Simulation summary

| Compound | Space group | Case | Theory | Remark | Result |
|---|---|---|---|---|---|
| polar orthorhombic (Pca21) Hf0.5Zr0.5O2 with N on 3.12% of the anion sites and compensating vacancies on 1.56% of the O sites | - | (001) film at 0% biaxial strain, one quasi-random Hf16Zr16O61N2 cell, uniform polarization reversal through the tetragonal structure | r2SCAN+rVV10 | this method missed its lab check; the tetragonal structure is distorted; real films switch at far lower fields | intrinsic coercive field from the path's steepest slope (forward) 13.6 MV/cm; intrinsic coercive field from the path's steepest slope (backward) 10.4 MV/cm |
| SiH2Cl2 adsorbed on bare Re(0001) | - | coverage 0.95 per nm², intact | r2SCAN+rVV10 | this method missed its lab check; partly dissociated, with a bond stretched by over 18%; at best metastable, as a reacted form is lower in r2SCAN+rVV10 | adsorption energy (negative if bound) -3.01 eV |
| monoclinic hafnium oxide | No. 14 | W_Hf–H_i complex, charge -1, spin 1, about C1 symmetry, nucleus: H with 1 W at 1.64 Å, part of the defect, 1.64 Å from the atom with the most spin | r2SCAN on HSE06 geometries | - | isotropic ¹H hyperfine coupling a -39.6 MHz; axial ¹H hyperfine coupling b (A∥ = a + 2b) 10.4 MHz; net spin on the atom (in its Voronoi cell) 0.076 electrons |
| β-Si3N4(10-10) with 4.5 NH2/nm² and 4.5 NH/nm² | - | band of the symmetric C-H stretch of CH3 bonded to N (the higher in wavenumber of 2 such; 3 modes per cell) at the reacting site after the step N-H* + Hf(NMe2)4 → N-Hf(NMe2)3* + HNMe2, cell area 1.3 nm² | r2SCAN+rVV10 | such values missed their lab check in r2SCAN+rVV10; the product may have lower forms | harmonic wavenumber of the band's lowest mode 2911 cm-1; harmonic wavenumber of the band's highest mode 2923 cm-1; harmonic wavenumber (as seen by a field normal to the surface) 2922 cm-1; harmonic wavenumber (as seen by a field parallel to the surface) 2912 cm-1 |
| ferroelectric o-phase (Pca21) Hf0.5Zr0.5O2 (111) layer between two grounded Ru (0001) contacts | - | 6 cation planes thick, ordered alloy, hcp Ru strained to fit the film, abrupt single-domain model, polarization counted from cubic fluorite, with Mo in place of all the outermost cations and 1 O added for each outermost cation at its top interface, polarized toward the top interface | RPBE on r2SCAN+rVV10 geometries | the same calculation in HSE06 missed its lab check; rough, as the potential in the film isn't linear; the film became distorted at an interface | electron barrier (interface that the polarization points away from) 1.79 eV; electron barrier (interface that the polarization points toward) 2.10 eV; hole barrier (interface that the polarization points away from) 2.43 eV; hole barrier (interface that the polarization points toward) 2.12 eV |
| third transition state in the aqueous cleavage of the Hf-O bond of Hf(OH)3-OY(OH)2(H2O) (a cluster model of doped or mixed HfO2) by HF2⁻ | - | 3 further explicit waters, etchant at 1 mol/L, a path on which the metal first binds the new group; at this point: Hf-O breaks | B3LYP-D4/C-PCM | - | Hf-O distance (bond to the leaving group) 2.915 Å; magnitude of the imaginary frequency 102 cm-1 |
| 4H-silicon carbide | - | B_Si–Cl_C complex, 4H polytype, charge +1, spin 1/2, on the hexagonal site of C and the quasi-cubic site of Si, about C1 symmetry, nucleus: B with 3 C at 1.64 to 1.65 Å, part of the defect, 3.96 Å from the atom with the most spin | hybrid DFT (HSE06) | in a test radical the isotropic part was over 25% off the all-electron value | principal ¹¹B hyperfine value (smallest in size) 0.94 MHz; principal ¹¹B hyperfine value (middle in size) 1.15 MHz; principal ¹¹B hyperfine value (largest in size) 5.35 MHz; core-polarization part of the isotropic ¹¹B hyperfine coupling -1.82 MHz |
| a-GaZnO (Ga:Zn = 1:5) | - | O atom (bonded to 1 Ga and 3 Zn; 2.71 Å from the defect) at an O vacancy holding one H (charge +1; as H on metal; the missing O was bonded to 1 Ga and 2 Zn; nearest metals Zn at 1.7 Å, Zn at 1.9 Å, Ga at 2.4 Å, Zn at 2.8 Å and Zn at 2.8 Å) | DFT (r2SCAN) | not checked against measurements; a learned potential made the glass; without the cell's charged background, about 0.2 eV higher per unit of positive charge; with the core hole its sign may differ | initial-state O 1s binding-energy shift (relative to its element's mean in the defect-free film) 0.11 eV; initial-state O 1s binding-energy shift (relative to the same atom without the defect) 0.28 eV |
| wurtzite GaN alloyed with Be and Hf at 4.17% and 4.17% of the cation sites, respectively | - | zero stress, single Ga44Be2Hf2N48 SQS, homogeneous polarization switching via the nonpolar h-BN-like phase | r2SCAN+rVV10 | this method missed its lab check; real films switch at far lower fields | intrinsic coercive field from the path's steepest slope (forward) 34.9 MV/cm; intrinsic coercive field from the path's steepest slope (backward) 34.2 MV/cm |
| Zn-doped γ-InSe (space group R3m), 3.12% Zn on the In sublattice, 5.3×10²⁰ cm⁻³ | - | layered bulk, q = 0 dopants in a periodic supercell, site adjacent to 3 Se and 1 In on the −z side of its layer, cell fixed at the host r2SCAN+rVV10 lattice, dopant site 3m, spin-orbit coupling not included | r2SCAN on r2SCAN+rVV10 geometries | not checked against measurements; another form is close in energy, and other methods may prefer it | Fermi level below the valence band edge (undoped host with as many holes in rigid bands) 0.312 eV; density of states at the Fermi level (undoped host with as many holes in rigid bands) 2.9e+21 per eV per cm³ |
| reaction IrCp(CO)2* → Ir(cyclo[CCHCHCHCH])(CO)2* + H* on Ir(111) precovered with 7.4 O per nm² | - | surface cell area 1.61 nm² | rev-vdW-DF2 | the barrier may be far too high, as the path may not begin at the reactant's lowest pose | C-H distance in the transition state (breaking bond) 1.60 Å; magnitude of the transition state's imaginary frequency (rigid slab) 698 cm-1; net Bader charge on the adsorbate in the transition state -0.05 e; zero-point correction to the forward barrier -0.23 eV |
| the gas-phase dissociative ionization e⁻ + VH(OEt)3 → V(OEt)3⁺ + H + 2 e⁻ | - | - | ωB97M-V//ωB97X-D3(BJ) | not checked against measurements | thermochemical threshold energy at 0 K 8.71 eV |
| (001) surface of monoclinic WO3, bare at first, after ligand exchange of 5.5 O per nm² at a ratio of 2 Br per O | - | reaction O(surface) + Br2(g) → 2 Br(surface) + 1/2 O2(g), 1.08 nm² surface cell | r2SCAN+rVV10 | not checked against measurements; a rebuilt layer, which a real surface needn't reach | mean reaction energy (from zero up to this coverage) 1.17 eV |
| diamond cubic Si | Fd-3m | Ga on Si's site next to interstitial Mn, charge +1, spin 5/2, about C3v symmetry, nucleus: Si with 4 Si at 2.34 to 2.36 Å, 4.86 Å from the atom with the most spin, mean of 3 alike | DD-PBE0 on HSE06 geometries | - | net spin on the atom (in its Voronoi cell) 0.029 electrons |
| P21/c monoclinic HfO2 with cation-site La (3.12%) and anion-site H (1.56%) | - | cell and ions relaxed to zero stress, single Hf31LaO63H SQS cell | r2SCAN+rVV10 | not checked against measurements | Hill bulk modulus 184 GPa; Hill shear modulus 99 GPa |
| ordered Ga0.25Al0.75P | No. 215 | Li_Ga center, ordered alloy | DFT (r2SCAN) | this charge state isn't settled | Bader charge of the Li atom (defect charge 0) 0.86 e |
| bare C54-TiSi2(001) | - | surface Ti atom (bonded to H and 7 Si, and to B of the adsorbate; level with the adsorbate-free surface's top heavy atom) beside intact adsorbed BH3, coverage 0.64 per nm² | r2SCAN ΔSCF on r2SCAN+rVV10 geometries | its lab check passed, but had no case like this; the thin slab distorts; the surface is metastable, as it has a lower form; a bond of the surface opens | core-level Ti 2p3/2 binding-energy shift (relative to the substrate's own line) 0.53 eV; initial-state part of the Ti 2p3/2 shift (relative to the substrate's own line) 0.96 eV; final-state (screening) part of the Ti 2p3/2 shift (relative to the substrate's own line) -0.43 eV |
| the reactant complex of the gas-phase oxidative addition Rh(EtCp)(CO) + CH3OH → RhH(CH3O)(EtCp)(CO) | - | singlet | PBE0-D3(BJ)//ωB97X-D3(BJ) | not checked against measurements | enthalpy at 298 K relative to the separated reactants -77.1 kJ/mol |
| diamond (carbon) | - | Na_C center, charge -1, spin 1, about C2v symmetry, nucleus: C with 4 C at 1.47 to 1.55 Å, 1.47 Å from the atom with the most spin, mean of 6 alike | PBEsol on HSE06 geometries | not a gapped ground state in this method | isotropic ¹³C hyperfine coupling a -6.86 MHz; axial ¹³C hyperfine coupling b (A∥ = a + 2b) -0.59 MHz; net spin on the atom (in its Voronoi cell) 0.004 electrons |
| zinc-blende ZnSe | No. 216 | vacancy on the Se sublattice, q = +2, no scattering by free electrons or holes | HSE06 (partly with r2SCAN force constants) + T-matrix and Boltzmann transport | the same calculation in r2SCAN missed its lab check on dopants that give free carriers; the defect's scattering is probably a little low; a lower structure may have been missed; this charge state may not be the stable one | threshold defect concentration (lowering the lattice thermal conductivity at 300 K by 10%) 8.1e+18 cm⁻³; threshold defect concentration (lowering the lattice thermal conductivity at 300 K by 50%) 1.1e+20 cm⁻³ |
| amorphous In-Ga-Zn oxide (In:Ga:Zn = 3:2:1) | - | O atom (bonded to 3 In and 1 Ga; 3.30 Å from the defect) at interstitial H (charge -1; as a hydroxyl; nearest metals Ga at 2.4 Å, In at 2.7 Å, Ga at 2.8 Å, Ga at 3.0 Å and Ga at 3.0 Å) | LAK on r2SCAN geometries | such values missed their lab check; a learned potential made the glass; metals trap two of the electrons, and in HSE06 such forms are almost never as stable as charge +1 | quadrupole coupling C_Q of ¹⁷O 2.30 MHz |
| alpha-quartz silica | No. 154 | Tc_Si center, charge 0, spin 1/2, about C2 symmetry, nucleus: O with 2 Si at 1.62 Å, 3.5 Å from the atom with the most spin, mean of 2 alike | hybrid DFT (HSE06) | the ground state is unsure | isotropic ¹⁷O hyperfine coupling a -0.57 MHz; axial ¹⁷O hyperfine coupling b (A∥ = a + 2b) -0.30 MHz; quadrupole coupling eQVzz/h of ¹⁷O -5.39 MHz; field-gradient asymmetry η 0.25; net spin on the atom (in its Voronoi cell) 0.000 electrons; net p spin on the atom (in its PAW sphere) 0.001 electrons |
| amorphous phase of In-Ga-Zn-O with 10:1:1 cation stoichiometry | - | Ga atom (bonded to 4 O at 1.82 to 1.89 Å), melt-quench model no. 5, without defects | r2SCAN with semicore states | such values missed their lab check; a learned potential made the glass | quadrupole coupling C_Q of ⁷¹Ga -19.5 MHz |
| a-InGaO (In:Ga = 1:5) | - | O atom (bonded to 2 In and 1 Ga; to 2 In and 2 Ga without the defect; 1.83 Å from the defect) at an O vacancy (charge +2; the missing O was bonded to 1 In and 2 Ga; nearest metals Ga at 1.9 Å, In at 2.2 Å, Ga at 2.3 Å, Ga at 3.2 Å and Ga at 3.3 Å) | DFT (r2SCAN) | not checked against measurements; a learned potential made the glass; without the cell's charged background, about 0.2 eV higher per unit of positive charge; with the core hole its sign may differ | initial-state O 1s binding-energy shift (relative to its element's mean in the defect-free film) -0.19 eV; initial-state O 1s binding-energy shift (relative to the same atom without the defect) 0.10 eV |